Simulation summary

crystal, symmetry, method, result
orthorhombic Al4 Ga1 Ir1, Fddd, HSE06 hybrid DFT, density of states within about 0.4 eV of the Fermi energy 0.275 states/eV per atom
monoclinic Ge4 Lu3 Sc1, Cm, DFT (PBEsol), longitudinal sound velocity vl (polycrystalline) 4.429 km s⁻¹; aggregate shear-wave velocity VS 2.612 km s⁻¹; Debye temperature derived from elastic moduli 317.6 K